DFT results

BaO9SnSr2Zr2 in Cmmm
functional: r²SCAN
cell volume per atom: 14.2 Å3/atom

Mg2O3Zn in Immm
functional: PBE
cell volume per atom: 9.8 Å3/atom